Calculated properties

RbLiHgF6 (space group P312) | HSE06 | computed band-gap energy: 2.46 eV
Na₂UPuSe₄ (space group P2/m) | r²SCAN+rVV10 | magnetization M: 1.00 μB per atom
SrScIn (space group P4/nmm) | r²SCAN (remark: metallic, and in good metals electrons carry most of the heat) | B/G: 1.69 | longitudinal wave velocity: 3.93 km s⁻¹ | transverse acoustic velocity: 2.26 km s⁻¹ | Debye sound velocity v_D: 2.51 km s⁻¹ | Θ_D: 234 K | minimum lattice thermal conductivity κ_min: 0.46 W/(m·K)
HfTi₂Ni₄As₄ (space group Pm) | r²SCAN | 5d-projected local density of states at the Fermi level per eV per hafnium atom: 0.22 | 3d-projected local density of states at the Fermi level per eV per titanium atom: 0.46 | 3d-projected local density of states at the Fermi level per eV per nickel atom: 0.19 | 4s-projected local density of states at the Fermi level per eV per arsenic atom: 0.006 | 4p-projected local density of states at the Fermi level per eV per arsenic atom: 0.067
(O₂)Sb(Cl₂)F₆ (space group P1̄) | r²SCAN+rVV10 | average Bader volume of Sb: 8.2 Å^3 | average Bader volume of Cl: 23.1 Å^3 | average Bader volume of O: 12.5 Å^3 | average Bader volume of F: 15.7 Å^3
Gd₃Ag₂Al₇ (space group R3̄m), 155Gd Mössbauer spectrum | r²SCAN | ⟨δ⟩ relative to the SmPd₃ source: 0.48 mm/s
LaRh₂Bi₂ (space group P2₁/m) | r²SCAN | interband imaginary permittivity ε″ at 0.5 eV: 69 | interband imaginary permittivity ε″ at 0.75 eV: 43 | interband imaginary permittivity ε″ at 1 eV: 33 | interband imaginary permittivity ε″ at 1.25 eV: 23 | interband imaginary permittivity ε″ at 1.5 eV: 16 | interband imaginary permittivity ε″ at 2 eV: 14
Ti12Ga3Ge (space group Pmmm) | r²SCAN | computed band-gap energy: 0.00 eV
AgBi2RhO6 (space group R3) | r²SCAN | CBM effective mass: 0.81 m_e
Y5Si2Bi (space group I4/mcm) | r²SCAN | N(E_F): 0.69 per eV per atom
Ca₅Au₆Zn (space group Immm) | r²SCAN | heat of formation: -0.71 eV per atom
Y₂NiCoO₆ (space group R3̄) | r²SCAN+U | 4d orbital population per Y atom (occupied states): 1.2 | normalized first moment of the occupied Y 4d projected density of states about the VBM: -3.49 eV | 3d orbital population per Ni atom (occupied states): 8.1 | normalized first moment of the occupied Ni 3d projected density of states about the VBM: -3.13 eV | 3d orbital population per Co atom (occupied states): 6.9 | normalized first moment of the occupied Co 3d projected density of states about the VBM: -4.02 eV
alpha-Tb₂S₃ | r²SCAN | 5d orbital population per Tb atom (occupied states): 1.8 | 3p orbital population per S atom (occupied states): 4.7 | normalized first moment of the occupied S 3p projected density of states about the VBM: -2.32 eV
YAu₃Al₇ (space group R3̄c) | r²SCAN | Fermi-level density of states g(E_F) in the presence of SOC: 0.17 per eV per atom
Na₆PdP₂ (space group R3̄m) | r²SCAN shifted to the HSE06 gap | ordinary refractive index at 589 nm: 3.02 | RI at 589 nm (along c): 4.40
BiHfTaO₆ (space group P3̄1c) | r²SCAN | CBM effective mass: 0.82 m_e